Computed values

the barium bismuth tin oxide Ba4Bi3SnO12 (#229) was studied in r2SCAN, where its average volume per atom equals 16.0 Å³ per atom.